Simulation summary

PBEsol run on SrCaCuN in #63 finished: enthalpy of formation = -0.45 eV/atom
PET-OMat-S (machine-learned potential) run on U₂Cu₄P₅ in #139 finished: enthalpy of formation = -0.51 eV/atom